Simulation summary

1. HfNiPtPd (Pmmm, no. 47): SevenNet-l3i5 (machine-learned potential) formation energy -0.8 eV per atom
2. CrB-type YGe, (001) biaxial strain, ε = -0.8%: DFT (r2SCAN) (remark: without LO-TO splitting) highest zone-center phonon frequency 212 cm⁻¹
3. W3Se4Te2 (P-3m1): DFT (LDA) density of states within about 0.2 eV of the Fermi level 0.260 states/eV per atom
4. CaFeO4 (I41/a, no. 88): r2SCANh net magnetic moment 0.0 μB per atom